At the r2SCAN on HSE06 geometries level, P on C's site next to P on Si's site in 4H-SiC (space group P63mc) (4H polytype, charge +1, spin 1/2, on the hexagonal site of C and the quasi-cubic site of Si, about Cs symmetry) (remark: this charge is never the stable one) shows a total spin population on the C atoms of 0.27 electrons, a total spin population on the P atoms of 0.35 electrons and a total spin population on the Si atoms of 0.38 electrons.